r2SCAN+rVV10 gives Cl6 Sn1 Ti1 (C2/m) a conduction-band mass along the layers of 0.88 m₀, an electron density-of-states effective mass of 3.6 m₀, a 300 K effective density of conduction-band states N_C of 1.7e+20 per cm³, an energy of the next conduction band above the lowest one of 0.13 eV, a hole effective mass m_h* of 0.41 m₀ and a m_h* (∥ layers) of 0.27 m₀.
r2SCAN+rVV10 predicts that C₆H₈MnN₁₀O₂ (Aea2) has a conduction-band mass along the layers of 5.5 m₀, an electron density-of-states effective mass of 6.4 m₀, a 300 K effective density of conduction-band states N_C of 4.1e+20 per cm³, a splitting between the lowest CB and the next like-spin CB of 0.27 eV, a m*_DOS,h of 22 m₀ and an effective density of states in the valence band at room temperature of 2.6e+21 per cm³.
r2SCAN+rVV10 gives C₃H₆NNaO₄ (P2₁/c) a conduction-band mass along the layers of 6.9 m₀, an electron density-of-states effective mass of 8.3 m₀, a 300 K effective density of conduction-band states N_C of 6e+20 per cm³, an energy of the next conduction band above the lowest one of 0.00 eV, a hole effective mass m_h* of 6.1 m₀ and a m_h* (∥ layers) of 4.1 m₀.
r2SCAN+rVV10 gives Cu(C4H4N2)(SCN) (P21) a conduction-band mass along the layers of 9.3 m₀, an electron density-of-states effective mass of 12 m₀, a 300 K effective density of conduction-band states N_C of 1e+21 per cm³, an energy of the next conduction band above the lowest one of 0.00 eV, a hole effective mass m_h* of 2.1 m₀ and a m_h* (∥ layers) of 1.4 m₀.
r2SCAN+U+rVV10 gives Co1 Mn2 O6 (C2/m) a conduction-band mass along the layers of 1.0 m₀, an electron density-of-states effective mass of 1.2 m₀, a 300 K effective density of conduction-band states N_C of 3.3e+19 per cm³, a splitting between the lowest CB and the next like-spin CB of 0.26 eV, an energy distance to the bottom of the conduction band of opposite spin of 0.20 eV and a hole effective mass m_h* of 2.9 m₀.